Computed values

Au2Cu2Sn3Bi (P3m1)
functional: PBEsol
computed VBM–CBM gap: 0.0 eV

Pd6Ag2B(1 1 1) surface (Fm-3m, cubic), 18.5 Å slab
functional: r²SCAN
computed VBM–CBM gap: 0.0 eV